{"formula": "La2Ni4Ga3", "sg": "Cmce", "xc": "DFT (r2SCAN)", "gallium 4s occupation number per atom": 1.2, "centroid of the occupied Ga 4s PDOS (EF = 0) [eV]": -6.75, "gallium 4p occupation number per atom": 2.3, "centroid of the occupied Ga 4p PDOS (EF = 0) [eV]": -2.92}
{"formula": "C10H9N3O4", "sg": "P-1", "xc": "r2SCAN+rVV10", "carbon 2p occupation number per atom": 2.7, "mean energy of the filled carbon 2p states measured from the valence band edge [eV]": -4.74, "hydrogen 1s occupation number per atom": 0.6, "mean energy of the filled hydrogen 1s states measured from the valence band edge [eV]": -5.96, "oxygen 2p occupation number per atom": 4.5, "mean energy of the filled oxygen 2p states measured from the valence band edge [eV]": -3.28}
{"formula": "barium ruthenium oxide (Ba2RuO5)", "sg": "I4mm", "xc": "r2SCAN shifted to the HSE06 gap", "calculated onset–gap separation (E_onset − E_gap) [eV]": 0.28, "threshold energy for direct absorption of 10 per micrometer [eV]": 2.33, "direct absorption coefficient at 589 nm [per μm]": 0.00, "maximum theoretical PV efficiency for a 0.5-micrometer-thick absorber (direct absorption only) [%]": 8.4}
{"formula": "nickel rhodium arsenide (NiRhAs4)", "sg": "P21/c", "xc": "DFT (r2SCAN)", "unscreened Drude plasma frequency ħω_p [eV]": 3.29, "lowest unscreened intraband plasma energy over electric-field directions [eV]": 2.91, "lowest-energy plasmon [eV]": 20.60, "fraction of incident sunlight absorbed by an opaque specimen [%]": 44, "daylight transmission at 10 nm thickness [%]": 15, "width of the photon-energy range with hyperbolic dispersion [eV]": 0.00}
{"formula": "barium rhodium phosphide (BaRhP)", "sg": "P213", "xc": "DFT (r2SCAN)", "absorption cross section per particle volume (C_abs/V) for a small sphere immersed in water, 400 to 700 nm [μm²/μm³]": 17, "absorption cross section per particle volume (C_abs/V) for a small sphere immersed in water, 700 to 1350 nm [μm²/μm³]": 6.9}
{"formula": "silver zirconium fluoride (Ag2ZrF7)", "sg": "C2/c", "xc": "DFT (r2SCAN)", "opposite-spin valence band edge below the VBM [eV]": 0.14, "energy separation between the spin-up and spin-down conduction band minima [eV]": 3.55}
{"formula": "C8H12B2N4O5", "sg": "P21212", "xc": "r2SCAN+rVV10", "minimum hydrogen–oxygen bond distance d_min [Å]": 0.98, "minimum carbon–hydrogen bond distance d_min [Å]": 1.08, "minimum carbon–nitrogen bond distance d_min [Å]": 1.33, "minimum boron–oxygen bond distance d_min [Å]": 1.35, "distance between nearest carbon atoms [Å]": 1.39}
{"formula": "C16H13ClN2S", "sg": "P-1", "xc": "r2SCAN+rVV10", "absolute value of eQV_zz/h at the chlorine nucleus [MHz]": 69.0, "highest zero-field quadrupole resonance frequency of the Cl nuclei [MHz]": 34.6}
{"formula": "vanadium copper antimonide (V2CuSb3)", "sg": "P-4m2", "xc": "DFT (r2SCAN)", "bulk modulus B [GPa]": 109}
{"formula": "intermetallic La2NiRu", "sg": "P21/m", "xc": "DFT (r2SCAN)", "real permittivity ε′ at 633 nm": -3.4, "optical dielectric constant (imaginary part, 633 nm)": 29}
{"formula": "La6CSe5", "sg": "C2/m", "xc": "r2SCAN+rVV10", "minimum lanthanum–carbon bond distance d_min [Å]": 2.74, "minimum lanthanum–selenium bond distance d_min [Å]": 3.01}
{"formula": "Fr5HCl4", "sg": "Immm", "xc": "r2SCAN+rVV10", "conduction-band effective mass [mₑ]": 0.68}
{"formula": "intermetallic CsKAu2", "sg": "Amm2", "xc": "DFT (r2SCAN)", "calculated minimum vertical band gap in the presence of SOC [eV]": 0.25}
{"formula": "intermetallic Ag8InGa4", "sg": "C2/m", "xc": "DFT (r2SCAN)", "formation energy from the elements [eV atom⁻¹]": 0.03}
{"formula": "zinc manganese protactinium oxide (ZnMnPa2O8)", "sg": "C2", "xc": "DFT (r2SCAN)", "largest on-site spin moment (sphere-integrated) [μB]": 2.51}
{"formula": "platinum boride (Pt2B)", "sg": "P63/mmc", "xc": "DFT (r2SCAN)", "calculated band-gap energy [eV]": 0.00}